Computed values

Calculations on an In atom (with a share of the trapped electrons; neighbours O at 2.15, 2.21, 2.23, 2.24 and 2.30 Å; nearest metal In at 2.90 Å; 4.12 Å from the defect) at interstitial H (charge -1; as a hydroxyl; nearest metals In at 2.6 Å, In at 2.6 Å, In at 2.7 Å, Ga at 2.8 Å and In at 2.8 Å) in amorphous oxide with a metal composition of In:Ga:Zn = 2:2:1 with DFT (r2SCAN) (remark: not checked against measurements; a learned potential made the glass; it may ionize in a larger cell; metals trap two of the electrons, and in HSE06 such forms are almost never as stable as charge +1; without the cell's charged background, about 0.2 eV higher per unit of positive charge; with the core hole its sign may differ) yield an initial-state In 1s binding-energy shift (relative to its element's mean in the defect-free film) of 0.11 eV and an initial-state In 1s binding-energy shift (relative to the same atom without the defect) of -0.27 eV.
Calculations on the 11 non-hydroxyl O atoms (those within 4 Å of the defect) at interstitial H (charge +1; as a hydroxyl; nearest metals In at 2.7 Å, In at 2.8 Å, In at 3.1 Å, In at 3.2 Å and In at 3.2 Å) in amorphous In2O3 with DFT (r2SCAN) (remark: not checked against measurements; a learned potential made the glass; includes a lasting rearrangement of the glass; without the cell's charged background, about 0.2 eV higher per unit of positive charge) yield a mean initial-state O 1s binding-energy shift (relative to the same atoms without the defect) of 0.11 eV.
Calculations on an ordered monolayer of the sulfonic acid C10H5F17O3S (R-SO3H → RSO3* + H*, R = 1H,1H,2H,2H-perfluorodecyl, H* on a surface anion) on bare Cu2O(111) (3.23 molecules per nm², 1 per cell) with rev-vdW-DF2 (remark: not checked against measurements; a non-stoichiometric surface may be more stable; includes a rearrangement of the surface) yield a reaction energy per molecule (from the uncoated surface and the gas, negative if favourable) of -2.86 eV and a reaction energy per area (from the uncoated surface and the gas, negative if favourable) of -9.2 eV/nm².
With HSE06 ΔSCF on r2SCAN geometries, we obtain for the (Hᵢ–Hᵢ) defect complex in MgO in No. 225 (charge 0, atom: Mg with 6 O at 1.92 to 2.14 Å, 2.6 Å from the defect) (remark: such values missed their lab check, which had only other elements; the frozen core may make Mg's shifts 10 to 20% too large) a core-level Mg 2p binding-energy shift (relative to the perfect crystal) of -0.24 eV.
Calculations on the gas-phase reaction Al(CH3CH(CH2)CH3)2(CH3O) → Al(CH3CH(CH2)CH3)2 + CH3O with a collision-limit estimate on CCSD(T)//PBE0-D3(BJ) with Lindemann falloff (remark: not checked against measurements) yield a log10 of an upper bound on the rate constant in s⁻¹ (300 °C, in 100 Pa of N2) of -25.9.
With PBEsol + Boltzmann transport with a constant mean free path, we obtain for SrCd₂ in No. 74 (r2SCAN structure, axes a < b < c) (remark: not checked against measurements) a transverse orbital magnetoresistance Δρ/ρ (averaged over three axes, with field times mean free path at 100 T nm) of 3.3 %, a transverse orbital magnetoresistance Δρ/ρ (averaged over three axes, with field times mean free path at 1000 T nm) of 78 %, a longitudinal orbital magnetoresistance Δρ/ρ (averaged over three axes, with field times mean free path at 100 T nm) of 1.9 % and a longitudinal orbital magnetoresistance Δρ/ρ (averaged over three axes, with field times mean free path at 1000 T nm) of 30 %.
Calculations on gaseous HfCl(NMe2)2 (name: chlorobis(dimethylamido)hafnium) with binary-encounter-Bethe (BEB) theory on Hartree-Fock orbitals with an ωB97M-V threshold (remark: not checked against measurements; Hartree-Fock's electronic state may differ from DFT's) yield a total electron-impact ionization cross section at 8 eV of 0.478 Å², a total electron-impact ionization cross section at 10 eV of 1.02 Å², a total electron-impact ionization cross section at 12 eV of 1.92 Å², a total electron-impact ionization cross section at 15 eV of 4.13 Å², a total electron-impact ionization cross section at 20 eV of 8.97 Å² and a total electron-impact ionization cross section at 30 eV of 16.0 Å².
Calculations on the gas-phase reaction Mo(CO)5(py) → Mo(CO)4(py) + CO (py: pyridine) with a collision-limit estimate on PBE0-D3(BJ) (remark: not checked against measurements) yield a log10 of an upper bound on the high-pressure rate constant in s⁻¹ (200 °C) of 1.3, a log10 of an upper bound on the high-pressure rate constant in s⁻¹ (300 °C) of 4.4 and a log10 of an upper bound on the high-pressure rate constant in s⁻¹ (400 °C) of 6.6.
With r2SCAN+rVV10, we obtain for Y single atom on pristine 1T-phase HfSe₂ monolayer, free-standing (at the transition state for passing through) (remark: the spin state depends on the k-mesh) a Hirshfeld moment of Y of 0.01 μB and a net spin moment of 1 μB.
With DFT (r2SCAN), we obtain for a Ga atom (bonded to 6 O; to 5 O without the defect; 3.75 Å from the defect) at an O vacancy holding one H (charge -1; as H on metal; the missing O was bonded to 3 Ga; nearest metals Ga at 1.7 Å, Ga at 1.9 Å, Ga at 2.2 Å, Ga at 2.7 Å and Ga at 3.2 Å) in Ga₂O₃ in the amorphous state (remark: such values missed their lab check; a learned potential made the glass; metals trap two of the electrons, and in HSE06 such forms are almost never as stable as charge +1) a quadrupole coupling C_Q of ⁷¹Ga of 22.5 MHz and a field-gradient asymmetry η of 0.13.
With ωB97M-V//ωB97X-D3(BJ), we obtain for the H-loss channel forming OAc⁻ in DEA to gaseous AcOH (parent molecule: acetic acid) (remark: not checked against measurements) a thermochemical threshold energy at 0 K of 1.44 eV.
Calculations on a Ga atom (bonded to 5 O; 3.97 Å from the defect) at an O vacancy holding one H (charge +1; as H on metal; the missing O was bonded to 2 In and 1 Ga; nearest metals In at 2.0 Å, Ga at 2.0 Å, In at 2.1 Å, Ga at 3.0 Å and In at 3.5 Å) in amorphous InGaZnO4 of low density (5.24 g/cm³) with LAK on r2SCAN geometries (remark: such values missed their lab check; a learned potential made the glass) yield a quadrupole coupling C_Q of ⁷¹Ga of -8.8 MHz.
Calculations on the gas-phase reaction WCl5 + Si(NH2)(OSiH3)3 → W(NH2)Cl4 + SiCl(OSiH3)3 (second reactant: a molecular model of an amino group on oxide; surface modeled: silicon oxynitride) with ωB97X-D3(BJ) yield a reaction entropy at 298 K and 1 bar of 6.9 J/(mol K) and a zero-point contribution to the reaction enthalpy of 2.7 kJ/mol.
With RPBE//rev-vdW-DF2, we obtain for the reaction W(CH3C(CH2)(CH3)N)* → W* + CH3C(CH2)(CH3)N* on Si-terminated tetragonal WSi2(112) (remark: this method puts whole depositions too far uphill) a reaction energy (each species adsorbed separately) of 0.93 eV.
With r2SCAN+rVV10, we obtain for rock salt-type AlN:Zn,Hf (16.7% Zn, 16.7% Hf, relative to all cations) (stress-free, one quasi-random Al32Zn8Hf8N48 cell) an effective coordination number of Al of 5.8, a mean bond length of Al of 2.053 Å, an effective coordination number of Hf of 5.8, a mean bond length of Hf of 2.149 Å, an effective coordination number of Zn of 5.7 and a mean bond length of Zn of 2.155 Å.
With ωB97M-V//r2SCAN+rVV10, we obtain for the reaction O-H* + GeCl4 → O-GeCl3* + HCl on NH₂/OH/NH-terminated amorphous Si₂N₂O (1.7, 3.4 and 3.4 groups/nm², respectively) (1.18 nm² cell) (remark: r2SCAN+rVV10 missed its lab check on barriers; includes a surface proton's move; its edge-sharing tetrahedra may be unusually reactive; one patch of a glass that a learned potential made; the slab has a lower form) an activation barrier (from the adsorbed state) of 0.87 eV.
With rev-vdW-DF2, we obtain for the step CuO(L)* → Cu(L)* + O* on Cu(111) (L = N,N'-dimethylacetamidinate) (Me-amd: N,N'-dimethylacetamidinate) a Cu-O distance in the transition state (breaking bond) of 2.57 Å, a magnitude of the transition state's imaginary frequency (rigid slab) of 70 cm-1, a net Bader charge on the adsorbate in the transition state of -1.03 e and a zero-point correction to the forward barrier of -0.02 eV.
With scalar-relativistic ωB97M-V, we obtain for an isolated pair of neutral Ti and Hf atoms (lowest electronic state found, relative to the separate atoms) (remark: not checked against measurements; lacks spin-orbit coupling, which matters here) an interaction energy (1.6 Å apart) of 5.861 eV, an interaction energy (1.8 Å apart) of 1.124 eV and an interaction energy (2 Å apart) of -0.203 eV.
With DFT (PBEsol), we obtain for wurtzite-type AlN with neodymium substituted on 4.17% of the cation sites (stress-free, one quasi-random Al46Nd2N48 cell, single domain) (remark: not checked against measurements) a piezoelectric constant e33 of 1.61 C/m², a piezoelectric constant e31 of -0.63 C/m², a piezoelectric constant e15 of -0.40 C/m² and a piezoelectric constant e31,f of a clamped film of -1.16 C/m².
Calculations on Ta on Si's site in 4H-SiC in P63mc (4H polytype, quasi-cubic (k) Si site, charge +1) with HSE06 (partly with r2SCAN force constants) + T-matrix (remark: not checked against measurements; the defect's scattering is probably a little low; a weak resonance can come from the cell's size; from a small supercell, whose images affect the defect strongly) yield a resonant phonon-scattering frequency of 3.5 THz.
With transition-state theory on optB88-vdW//r2SCAN+rVV10, we obtain for the reaction MoO2Cl2 → MoO2Cl* + Cl* at a full inhibitor layer of diethyl sulfide (bound by Et2S → C2H5S* + C2H5*; 2.6 per nm²), less one molecule per cell, on bare Mo(110) slab (1.54 nm² cell, gas at 10 Pa) (remark: not checked against measurements; an upper limit; the reference layer relaxed to a lower form; with estimated vibrations) a log10 of the net rate per site in s⁻¹, ignoring competing reactions (250 °C) of 4.2, a log10 of the net rate per site in s⁻¹, ignoring competing reactions (400 °C) of 4.2 and a log10 of the net rate per site in s⁻¹, ignoring competing reactions (550 °C) of 4.1.
With ωB97M-V//ωB97X-D3(BJ), we obtain for the product complex for the gas-phase ligand-exchange reaction Ga(C₂H₅)₃ + AlH₃ → GaH(C₂H₅)₂ + AlH₂(C₂H₅) (singlet) (remark: not checked against measurements) an enthalpy at 298 K relative to the separated reactants of -129.7 kJ/mol.
Calculations on the point defect P_N in wurtzite AlN (charge +1, spin 1/2, about C3v symmetry, nucleus: Al with 4 N at 1.88 to 1.90 Å, 3.63 Å from the atom with the most spin, mean of 6 alike) with r2SCAN on HSE06 geometries (remark: the isotropic part lacks core polarization) yield an isotropic ²⁷Al hyperfine coupling a of -2.20 MHz and an axial ²⁷Al hyperfine coupling b (A∥ = a + 2b) of 0.29 MHz.
With rev-vdW-DF2, we obtain for one Pd atom on a free-standing 1H-TaS₂ sheet with an O impurity on one S site of the upper surface (where it lands from below) a Bader charge of Pd of 0.24 e, a Hirshfeld moment of Pd of 0.00 μB, a net spin moment of 0 μB, a shortest Pd-S distance of 2.37 Å and a shortest Pd-Ta distance of 2.84 Å.
Calculations on an O atom (neighbours Zn at 1.95 Å (which has 4 O), Zn at 2.12 Å (5 O), In at 2.16 Å (5 O), In at 2.17 Å (5 O); 3.87 Å from the defect) at interstitial H (charge -1; as H on metal; nearest metals Zn at 1.6 Å, In at 2.0 Å, Zn at 2.3 Å, Zn at 2.8 Å and In at 3.3 Å) in amorphous In-Zn mixed oxide with a molar In-to-Zn ratio of 1:2 with LAK ΔSCF on r2SCAN geometries (remark: not checked against measurements; a learned potential made the glass; usually not the lowest form at this charge; without the cell's charged background, about 0.2 eV higher per unit of positive charge) yield a core-level O 1s binding-energy shift (relative to its element's mean in the defect-free film) of -0.20 eV.
With vdW-DF2, we obtain for SnCl₄ on Ir(111) bearing a (2×2) quarter layer of O at fcc sites (coverage 0.98 per nm², intact) (remark: at best metastable, as a reacted form is lower in r2SCAN+rVV10) a shortest bond from adsorbate Sn to surface Ir of 2.75 Å.
Calculations on Al replacing Ti at a stacking fault with (001) fault plane in TiSi₂ in No. 70 (with a shift of 1/4[110], axes b < a < c) with RPBE on r2SCAN geometries (remark: not checked against measurements) yield a segregation energy (on the site nearest the fault plane, negative if bound) of -0.175 eV.
With ωB97M-V//ωB97X-D3(BJ), we obtain for O⁺ fragment ion production via e⁻ + WO₂F → WOF + O⁺ + 2e⁻ in the gas phase (remark: not checked against measurements) a thermochemical threshold energy at 0 K of 20.82 eV.
Calculations on the gas-phase dissociation Pd(allyl)F⁺ → Pd(allyl) + F⁺ with ωB97M-V//ωB97X-D3(BJ) (remark: not checked against measurements) yield a dissociation energy at 0 K of 12.94 eV.
Calculations on SiO2 in P3121 (α-quartz structure, in tension along [10-10], other stresses relaxed) with DFT (r2SCAN) yield a distance between the Si-O neighbours that the load stretches most (at 40% tensile strain) of 1.803 Å, a distance between the Si-O neighbours that the load stretches most (at 42.5% tensile strain) of 1.851 Å and a distance between the Si-O neighbours that the load stretches most (at 43.8% tensile strain) of 1.889 Å.
Calculations on the etch step (*Si)2(*SiH)Si(OH) + HCl(g) → (*Si)2SiCl(OH) + *SiH2 (HCl breaking the Si-Si dimer bond) on Si(100)-(2×1) with mixed OH/H termination, one OH and one H on every dimer, all OH on a common side of the row (1.18 nm² cell) with transition-state theory on rev-vdW-DF2//r2SCAN+rVV10 (remark: r2SCAN+rVV10 missed its lab check on barriers) yield a log10 of the rate of crossing the barrier in s⁻¹ (from the gas at 1 Torr, per free site, 25 °C) of -4.7, a log10 of the rate of crossing the barrier in s⁻¹ (from the gas at 1 Torr, per free site, 250 °C) of -1.6, a log10 of the rate of crossing the barrier in s⁻¹ (from the gas at 1 Torr, per free site, 600 °C) of 0.1, a log10 of the rate constant of crossing the barrier in s⁻¹ (from the adsorbed state, 25 °C) of -2.4, a log10 of the rate constant of crossing the barrier in s⁻¹ (from the adsorbed state, 250 °C) of 4.1 and a log10 of the rate constant of crossing the barrier in s⁻¹ (from the adsorbed state, 600 °C) of 7.6.
Calculations on one Ne atom in HfO₂ in the amorphous state (at one cell's lowest site, centred 1.71 Å from the nearest atom of the undisturbed glass, closest contact Ne to O 2.43 Å) with PBE0-D3(BJ) on r2SCAN+rVV10 geometries (remark: not checked against measurements; a learned potential made the glass; bonds of the glass change) yield a solution energy (from the free gas, negative if bound) of 1.15 eV.